Calculated properties

SnSSe (space group C2/m, No. 12), free-standing 2D crystal, 2 layers by rev-vdW-DF2 => electron affinity (EA) 5.48 eV
PdSe<sub>2</sub> (space group Pa-3, No. 205), copper substituting for palladium, 25% Cu by PBE => density of states within about 0.4 eV of the Fermi energy 0.571 states/eV per atom
Hf<sub>4</sub>PtCd, (100)-oriented film, about 12 Å thick ({001} on the underlying tetragonal axes), with Ta for the outermost Hf by PW91 => density of states within about 0.2 eV of the Fermi energy 1.221 states/eV per atom
ZrVAs<sub>2</sub>Cl<sub>2</sub> (space group Pm, No. 6), free-standing 2D crystal, 2 layers by PBE+D3(BJ) => net spin moment 0.16 μB/atom
Al2B3N5 (space group C2), neutral N vacancy (site 2 of 3), 30-atom cell by PBEsol => maximum host-atom displacement 0.240 Å
Ga3Al3N5P (space group P3m1), Ge substituting for Ga (site 2 of 3), 1 in 9 by PBE => substitutional energy 2.44 eV
In<sub>2</sub>AlP<sub>2</sub>As (11-20) (space group P3m1, No. 156), 4.2 Å film by PBE0@PBE => calculated min. direct gap 3.342 eV
Janus PtSSe, free-standing 2D crystal, 3 layers by LDA (VWN) (remark: doubtful) => density of states within about 0.2 eV of the Fermi energy 0.149 states/eV per atom
TaW (space group Cmmm, No. 65) by PBEsol (remark: doubtful: it includes the strain energy of another functional's geometry) => ΔH<sub>f</sub> -0.05 eV atom⁻¹
Ti2NbN3 (space group P-1), neutral Nb vacancy, 24-atom cell, from the pure elements by LDA => formation energy 2.22 eV
Bi2Se3 (space group Pnma), (010) surface, 6.2 Å film by PBEsol => avg. NN distance r<sub>NN</sub> 2.680 Å, film thickness (nucleus to nucleus) 4.673 Å, shortest interatomic contact 2.611 Å
Pt2Si (space group P-62m) by r2SCAN => cell length a 6.479 Å, cell parameter along the c axis 3.615 Å, ρ<sub>calc</sub> 15.86 g/cm3, avg. NN distance r<sub>NN</sub> 2.412 Å, shortest interatomic contact 2.366 Å; vs experimental value: a = 6.54, c = 3.606 Å (β, Fe2P type), density = 16.271 g/cm³ (β, Fe2P type, X-ray density)
In<sub>2</sub>GaAlP<sub>3</sub>As (space group Cm, No. 8) by HSE06@PBE => calculated E<sub>g</sub> 0.92 eV
La<sub>2</sub>Sb (100) (space group I4/mmm, No. 139), 6.9 Å film by PBE (remark: doubtful: it includes the strain energy of another functional's geometry) => surface energy 0.85 J m-2
ordered PbS<sub>0.5</sub>Se<sub>0.5</sub> (11-20) (space group R-3m, No. 166), 8.6 Å film by r²SCAN+rVV10 (remark: doubtful: it includes the strain energy of another functional's geometry) => surface energy 0.46 J m-2
rock-salt NaCl (001), 14.0 Å film by r2SCAN => avg. NN distance r<sub>NN</sub> 2.772 Å, film thickness (nucleus to nucleus) 11.26 Å
NiO (space group Fm-3m), (001) surface, 8.4 Å film by vdW-DF-cx (remark: not the ground state) => E<sub>vac</sub> − E<sub>F</sub> 4.34 eV; vs experimental value: NiO (NaCl type, Fm-3m): work function = 5.55 eV
TaC (space group P63mc) by PBEsol => cell length a 3.407 Å, cell parameter along the c axis 16.42 Å
LiMgAs (100) (space group P4/nmm, No. 129), 5.9 Å film by PBEsol => surface energy 0.98 J m-2
orthorhombic NiGe (010) (space group Pnma, No. 62), 8.7 Å film by r2SCAN => density of states within about 0.4 eV of the Fermi energy 0.511 states/eV per atom
GeSiO4 (space group P21212), (010) surface, 7.0 Å film by MS2 (remark: doubtful: it includes the strain energy of another functional's geometry) => surface energy 1.54 J m-2
B<sub>2</sub>NP (11-20) (space group R3m, No. 160), 5.8 Å film by PBE => surface energy -0.12 J m-2
CuSb<sub>2</sub>AlTe<sub>5</sub> (space group P3m1, No. 156), neutral vacant tellurium site (site 1 of 5), 36-atom cell, from the pure elements by LDA (remark: doubtful: it includes the strain energy of another functional's geometry) => formation energy 2.45 eV
NbTi3Si4 (space group Pmmm), neutral Ti vacancy (next to 8 Si and 4 Ti), 32-atom cell, from the pure elements by r2SCAN => formation energy 1.83 eV